Formula; Symmetry; System; Theory; Remark; Result
NiZnSn2O6; R3; -; DFT (LDA); doubtful: the gap is so narrow that the bands may be inverted; mean electron mass 0.21 electron masses
CdAl2SeTe3; P1; +3% uniaxial strain along [010]; PET-OMat-S (machine-learned potential); -; "energy relative to the unstrained cell 2.394 meV/atom; uniaxial stress, positive in tension 0.820 GPa"
SrPtSn; P4/nmm; -; DFT (r2SCAN); -; energy of formation -0.80 eV per atom
Sn2Si3C4Ge; P3m1; +1% uniaxial strain along [11-20]; LDA+SOC; -; density of states within about 0.2 eV of the Fermi level 0.103 states/eV per atom